| Crystal | Space group | Case | Functional | Remark | Result |
|---|---|---|---|---|---|
| bare Cu(111) | - | surface Cu atom (bonded to H and 9 Cu, and to Al of the adsorbate; 0.1 Å above the adsorbate-free surface's top heavy atom; one of 2 alike) beside intact adsorbed AlH3(NMe3), coverage 1.14 per nm² | r2SCAN ΔSCF on r2SCAN+rVV10 geometries | its lab check passed, but had no case like this; at best metastable, as a reacted form is lower | Cu 2p3/2 BE (vs. E_F, one-point calibration to experiment) 933.25 eV; XPS chemical shift of Cu 2p3/2 from the substrate component 0.45 eV; Cu 2p3/2 CLS in the initial-state approximation, relative to the substrate peak 0.63 eV; final-state contribution to the Cu 2p3/2 core-level shift relative to the substrate peak -0.18 eV |
| gas-phase ligand exchange AlH(CH3)2 + Al(N(CH3)2)3 → AlH(N(CH3)2)(CH3) + Al(N(CH3)2)2(CH3) | - | - | PBE0-D3(BJ)//ωB97X-D3(BJ) | not checked against measurements | Δ_rH(298 K) -19.9 kJ mol⁻¹ |
| chlorine incorporated in place of oxygen in an amorphous In-Ga-O network (In-to-Ga ratio of 1 to 5) | - | O site originally coordinated by three Ga atoms at 1.83, 1.95 and 1.95 Å | DD-PBE0 | a learned potential made the glass; not checked against measurements; one site in one model; includes a lasting rearrangement of the glass | Fermi level, counted upwards from the conduction band minimum, at which the ion takes two electrons and parts into a neutral O vacancy and a distant ion (charge +1) 0.60 eV |
| Ru(0001), with a full layer of H in fcc hollows | - | C atom (in C8H21HfO4; bonded to 3 H and C; C-C 1.52 Å; one of 3 alike) of reacted Hf(OEt)4 (turned into C8H21HfO4 (with H from the slab, on Ru)), coverage 0.63 per nm² | RPBE ΔSCF on r2SCAN+rVV10 geometries | not checked against measurements; other products may be lower | core-level C 1s binding-energy shift (relative to C bonded to 3 H and C in gaseous Hf(OEt)4, after adding the adsorbate-free surface's work function) -0.86 eV |
| product complex of the gas-phase protolysis RhCp(CO)2 + PH3 → Rh(PH2)(CO)2 + CpH | - | multiplicity: singlet | PW6B95-D3(BJ)//ωB97X-D3(BJ) | not checked against measurements | relative enthalpy at 298 K (vs. separated reactants) 50.4 kJ mol⁻¹ |
| a single W adatom on one layer of pseudomorphic Ir on Rh(111) | - | - | DFT-PBEsol | the added element's arrangement is assumed | distance to the closest Ir atom at the energetically most favorable site 2.34 Å; adatom height at the lowest-energy site, relative to the outermost atom of the clean surface 1.77 Å; Bader charge at the most stable site 0.81 e; absolute Hirshfeld spin moment of the adatom at its most stable site 0.00 Bohr magnetons; ΔE(hcp − fcc) -0.202 eV |
| one N2 molecule on free-standing pristine graphene | - | - | RPBE-D3(0) on r2SCAN+rVV10 geometries | r2SCAN+rVV10 missed its lab check on the few such cases measured | physisorption binding energy E_b (negative for a bound state) -0.118 eV |
| reaction Al(acac)(CH3)2* → Al(CH3)2* + acac* on Al/Cu-terminated θ-CuAl2(101) | - | acac: acetylacetonate | harmonic transition-state theory on RPBE//rev-vdW-DF2 | the barrier may be far too high, as the path may not begin at the reactant's lowest pose; DFT didn't follow the whole path | 300 °C reverse rate constant per site at unit coverages, log10(k/s⁻¹) 4.3; log10 of the reactive sticking coefficient at 300 °C -16.4 |
| surface reaction MoBr4* + Si* ⟶ MoBr3* + SiBr* over Si-terminated Mo3Si(110) with 17.7 nm⁻² of preadsorbed Si | - | slab area 1.35 × 10⁻¹⁴ cm² per cell | rev-vdW-DF2 | this method missed its lab check on clean surfaces' barriers; the surface itself rearranges; the barrier may be too high, as the path starts above the reactants' lowest state; the search may have missed a lower arrangement of the layer; a lower path, on which other bonds change too, may exist; the barrier may be too low, as DFT didn't follow the whole path; DFT didn't follow the whole path | energy barrier measured from the isolated adsorbed reactants 1.09 eV |
| monoclinic ZrO2 | P21/c | Os on Zr's site, charge -3, spin 1/2, about C1 symmetry, nucleus: O with 1 Os at 2.01 Å and 3 Zr at 2.09 to 2.24 Å, 2.01 Å from the atom with the most spin | r2SCAN on HSE06 geometries | this charge is never the stable one | net spin within the atom's Voronoi cell 0.062 electrons |
| Sr5Ti4O13 in the Ruddlesden-Popper structure with lanthanum on strontium sites and scandium on titanium sites (1 La and 1 Sc in 2 formula units) | - | lowest-energy arrangement found, stress-free, in P1, axes from the undistorted RP structure with a ≤ b | r2SCAN+rVV10 | not checked against measurements; includes local shifts around the defects | mean Ti polar displacement along the a axis 0.008 Å; polar displacement parallel to b averaged over titanium sites 0.014 Å; mean Ti polar displacement ⟨u_c⟩ 0.014 Å |
| HfCl3F + HCl → HfCl4 + HF (gas-phase protonolysis) | - | - | ωB97M-V//ωB97X-D3(BJ) | this method missed its lab check on activation energies; the saddle lies below the separated products | enthalpy of activation at 298 K (singlet pathway, from separated reactants) 21.8 kJ mol⁻¹ |
| gas-phase formation of Ti(CH3)I3 and Ga(CH3)2I from TiI4 and Ga(CH3)3 via ligand exchange | - | - | r2SCAN-D4//ωB97X-D3(BJ) | not checked against measurements | TS enthalpy at 298 K relative to separated reactants (singlet pathway, step 2 of 2) 29.1 kJ mol⁻¹ |
| fluorinated monoclinic HfO2(-111), with 18.3 F per nm² | - | ligand transfer F* + CCl4 → Cl* + CFCl3, which hands Cl to a top Hf atom (originally bonded to 5 F and 3 O), 1.31 nm² cell | r2SCAN+rVV10 | this method missed its lab check on barriers; a lower path may exist; other bonds change too; the product has a lower form; the starting site has a lower form; the surface is metastable, as it has a lower form | E_a,overall (largest rise from any state to a later one, incl. desorption) 1.50 eV |
| SiH2Cl2(ads) → SiHCl2(ads) + H(ads) on Si-terminated tetragonal WSi2(112), N(CH3)2-precovered at 4.0 nm⁻² | - | slab area 1.24 × 10⁻¹⁴ cm² per cell | harmonic transition-state theory on optB88-vdW//rev-vdW-DF2 | the same calculation in rev-vdW-DF2 missed its lab check on clean surfaces' barriers; the barrier may be too high, as the path starts above the reactants' lowest state | 200 °C forward rate constant, log10(k/s⁻¹) 1.1; 300 °C forward rate constant, log10(k/s⁻¹) 2.9; 400 °C forward rate constant, log10(k/s⁻¹) 4.1; 300 °C reverse rate constant per site at unit coverages, log10(k/s⁻¹) -1.0; log10 of the reactive sticking coefficient at 300 °C, neglecting site blocking by the layer -9.4 |
| underdense amorphous InGaZnO4 of density 5.24 g/cm³ | - | O atom (bonded to 2 In and 2 Zn; 3.05 Å from the defect) at an O vacancy with one H 2.8 Å away (charge -1; as H on metal; the missing O was bonded to 2 Ga and 2 Zn; the metals nearest to the vacant site are Ga at 1.5 Å, Ga at 1.6 Å, Zn at 2.5 Å, Zn at 2.8 Å and Ga at 3.6 Å) | HSE06 on r2SCAN geometries | such values missed their lab check; a learned potential made the glass; metals trap two of the electrons, and in HSE06 such forms are almost never as stable as charge +1 | ¹⁷O NMR quadrupolar coupling parameter C_Q 6.58 MHz |
| the aqueous cleavage of the Ge-H bond of GeH3-H by HF with H3O⁺ | - | 3 further explicit waters, etchant at 1 mol/L, its parts already together, direct path with no adduct | DLPNO-CCSD(T)/CBS//B3LYP-D4 plus ωB97M-V/SMD solvation | this method missed its lab check | relative Gibbs energy of the pre-reactive complex (25 °C, separated reactants as zero) 29.1 kJ mol⁻¹; ΔG_TS relative to the free reactants at 25 °C (Ge–F formed, Ge–H broken, 3 H transferred) 147.5 kJ mol⁻¹; Gibbs free energy of the product complex relative to the separated reactants at 25 °C 9.4 kJ mol⁻¹ |
| BaF2 | Fm-3m, No. 225 | CaF2 prototype, tensile axis ∥ [110], all other σ_ij = 0 | DFT (r2SCAN) | - | d(Ba–F) of the most stretched bond at tensile strain ε = 12.5% 2.856 Å; d(Ba–F) of the most stretched bond at tensile strain ε = 15% 2.899 Å |
| substitutional Sn on the Si site 4.5 Å below the Mo/Si-terminated (110) surface of tetragonal MoSi2 | - | - | r2SCAN+rVV10 on rescaled rev-vdW-DF2 geometries | the same calculation in rev-vdW-DF2 missed its lab check on pure metals | energy change on replacing one silicon atom with tin (source: solid α-tin, sink: solid silicon) 2.09 eV |
| the third transition state in the aqueous cleavage of the Si-O bond of Si(OSiH3)3-OH (a cluster model of SiO2) by water (helped by H2PO4⁻) | - | 3 further explicit waters, etchant at 1 mol/L, associative path; at this point: H transfer | B3LYP-D4/C-PCM | - | Si–O distance to the leaving group 1.786 Å; imaginary frequency magnitude 390 cm^-1 |
| CH3CH(CH3)CH3(ads) → CH3CH(CH2)CH3(ads) + H(ads) on Al-terminated Ni2Al3(10-11) | - | - | optB88-vdW//rev-vdW-DF2 | the same calculation in rev-vdW-DF2 missed its lab check | E_a from the adsorbed reactant 1.24 eV; transition-state energy relative to the gas-phase reactant 0.77 eV |
| O vacancy near the interface of SiO2 with the polar basal-plane faces of 4H-SiC, model 4 | - | 5.1 Å into the amorphous SiO2 from interface 1, the Si face, (0001), of 4H-SiC against SiO2, total charge 0, reaction: Si-Si + a free H atom → Si• + H-Si, or a bridge of H | LC-ωPBE | one path at one site in one model; not checked against measurements | relative energy of the initial state, neutral site plus free H atom as reference 0.08 eV; E_TS relative to the isolated neutral site and a free H atom 0.15 eV; E_FS relative to neutral site + free H atom -2.33 eV |
| tetragonal (P42/nmc) ZrO2 with Y on 12.5% of the cation sites and W on 6.25% of the cation sites | - | stress-free, one quasi-random Zr26Y4W2O64 cell | HSE06 on r2SCAN+rVV10 geometries | not checked against measurements; the tetragonal cell is distorted, and is tetragonal only on average | theoretical electronic band gap (counting any defect levels) 4.46 eV |
| rearranged bare β-Si3N4(0001) after HF adsorption to a coverage of 4.7 nm⁻² | - | removal of one surface atom as SiF4(g), periodic surface cell, 1.50 nm² in area | r2SCAN+rVV10 | not checked against measurements; a rebuilt layer, which a real surface needn't reach; an upper bound | lowest-energy removal cost among the sites examined, any ligands taken off the surface 9.45 eV |